Calculated properties

formula; space group; functional; result
orthorhombic K3SnIrCl8; Pmn21; r²SCAN+rVV10; "average net Bader charge per K atom 0.87 e; average net Bader charge per Sn atom 1.61 e; average net Bader charge per Ir atom 0.70 e; average net Bader charge per Cl atom -0.62 e"
tetragonal AgAu2Bi; P4/mmm; r2SCAN; enthalpy of formation 0.07 eV/atom
ZnIn2Ga2; P4/mbm; r2SCAN; enthalpy of formation 0.10 eV/atom
orthorhombic Ca6Ir2In; Immm; r2SCAN; atomic volume 28.2 Å³/atom